According to PET-MAD-S 1.6 (machine-learned potential), orthorhombic Ta5Sc (Cmmm) has a lowest optical phonon at the zone centre (negative if imaginary) of 63.94 cm⁻¹.